DFT results

At the r²SCAN level, In3GaNAs3 (P3m1) shows a crystal density of 5.749 g/cm³, an average nearest-neighbour interatomic distance of 2.400 angstrom, a lattice parameter a of 4.037 angstrom, a c-axis length of 13.37 angstrom and a mean bond length between the N site and its 4 nearest neighbours of 2.332 angstrom. At the r²SCAN level, Ti2W2N3 (I4/mmm) shows a crystal density of 11.24 g/cm³, an average nearest-neighbour interatomic distance of 2.095 angstrom, a lattice parameter a of 4.241 angstrom, a c-axis length of 8.303 angstrom and a mean bond length between the W site and its 4 nearest neighbours of 2.098 angstrom. At the HSE level, Cs2KInCl6 (Fm-3m) shows a crystal density of 3.094 g/cm³, an average nearest-neighbour interatomic distance of 2.852 angstrom, a lattice parameter a of 11.07 angstrom and a mean bond length between the In site and its 6 nearest neighbours of 2.523 angstrom. According to r²SCAN, In4GaPd (P4/mmm, tetragonal) has a crystal density of 7.610 g/cm³, an average nearest-neighbour interatomic distance of 2.795 angstrom, a lattice parameter a of 4.595 angstrom, a c-axis length of 6.568 angstrom and a mean bond length between the Ga site and its 8 nearest neighbours of 2.869 angstrom.